O vacancy near the interface of nitrided SiO2 on 4H-SiC(11-20), layer: amorphous SiO2, distance from interface 1: 0.6 Å, bonded atoms: 2 Si
functional: TASK
remark: one site in one model; a metastable level in HSE06; the defect moves or rebonds away from this site; the same calculation in HSE06 missed its lab check
position of the -1/-2 charge transition level relative to the valence-band maximum of 4H-SiC: 2.85 eV